1. BaSi6ON8 (space group Imm2, orthorhombic), substitutional fluorine impurity at the oxygen site (F(O)), growth conditions most conducive to defect formation: r2SCAN with HSE06 band edges (remark: further charges may be stable) formation energy in the +1 charge state with the Fermi level at the valence band maximum -0.62 eV
2. Hf2ON2 (space group P1), S on N's site, site 1a at 0.5 0.26 0.03, in the growth that favours it most: r2SCAN with HSE06 band edges formation energy in the +1 charge state with the Fermi level at the valence band maximum 0.27 eV, formation energy in the -1 charge state with the Fermi level at the valence band maximum 6.07 eV
3. La2O2Te (space group I4/mmm), N on O's site, in the growth that favours it most: r2SCAN with HSE06 band edges formation energy in the 0 charge state with the Fermi level at the valence band maximum 1.35 eV, formation energy in the -1 charge state with the Fermi level at the valence band maximum 1.37 eV
4. Zn4TeSe3 (space group R3m, rhombohedral), substitutional manganese impurity at the zinc site (Mn(Zn)), 3a (0, 0, 0.49), allowed μi giving the lowest defect ΔHf: r2SCAN+rVV10 with HSE06 band edges formation energy in the 0 charge state with the Fermi level at the valence band maximum 0.10 eV
5. HgIn4As4Se (space group R3m), Mn on In's site, site 3a at 0 0 0.6, in the growth that favours it most: r2SCAN+rVV10 with HSE06 band edges formation energy in the 0 charge state with the Fermi level at the valence band maximum 1.25 eV, formation energy in the -1 charge state with the Fermi level at the valence band maximum 1.33 eV
6. LiMg4Os2H13 (space group P6_3/mmc, hexagonal), osmium interstitial (Os(i)), chemical potentials set by the host's decomposition products: r2SCAN with HSE06 band edges (remark: further charges may be stable) formation energy in the -3 charge state with the Fermi level at the valence band maximum 13.06 eV, formation energy in the -4 charge state with the Fermi level at the valence band maximum 16.03 eV
7. ZrTiO4 (space group P2/c, monoclinic), titanium antisite on the zirconium site (Ti(Zr)), growth conditions most conducive to defect formation: r2SCAN with HSE06 band edges formation energy in the 0 charge state with the Fermi level at the valence band maximum 0.97 eV
8. HfSnO4 (space group Cmmm, orthorhombic), substitutional erbium impurity at the hafnium site (Er(Hf)), growth conditions most conducive to defect formation: r2SCAN with HSE06 band edges (remark: further charges may be stable) formation energy in the 0 charge state with the Fermi level at the valence band maximum 2.22 eV, formation energy in the -1 charge state with the Fermi level at the valence band maximum 2.87 eV
9. Ho2Si4CN6 (space group P2_1/c, monoclinic), substitutional vanadium impurity at the holmium site, lattice site 4e (0.16, 0.09, 0.42), growth environment where the defect forms most readily: r2SCAN with HSE06 band edges formation energy in the +2 charge state with the Fermi level at the valence band maximum 0.07 eV
10. In2Ge2O7 (space group Fd-3m), interstitial In, in the growth that favours it most: r2SCAN with HSE06 band edges (remark: further charges may be stable) formation energy in the +3 charge state with the Fermi level at the valence band maximum -3.12 eV
11. SrSnO3 (space group Imma, orthorhombic), substitutional antimony impurity at the tin site (Sb(Sn)), growth conditions most conducive to defect formation: r2SCAN with HSE06 band edges (remark: further charges may be stable; The perfect crystal gains by a distortion that a defect or a carrier set off in another calculation, so it is probably unstable at 0 K, and these numbers are for the undistorted form) formation energy in the 0 charge state with the Fermi level at the valence band maximum 0.62 eV
12. BaSrZn2O2Se2 (space group P3m1, trigonal), strontium vacancy (V(Sr)), growth conditions most conducive to defect formation: r2SCAN with HSE06 band edges (remark: further charges may be stable) formation energy in the +4 charge state with the Fermi level at the valence band maximum 0.07 eV, formation energy in the +3 charge state with the Fermi level at the valence band maximum 1.25 eV, formation energy in the +2 charge state with the Fermi level at the valence band maximum 1.89 eV